Simulation summary

At the DFT (r2SCAN) level, orthorhombic MgZr3 [No. 59] shows an unscreened free-carrier plasma energy ħω_p of 2.25 eV, a minimum unscreened plasma energy over polarizations of 2.12 eV, a lowest plasmon energy of 15.00 eV, a Q_LSP (−ε′/ε″) at 633 nm of 0.07, a percentage of solar radiation absorbed by an opaque slab of 38 % and a T_vis of a 10 nm film of 19 %.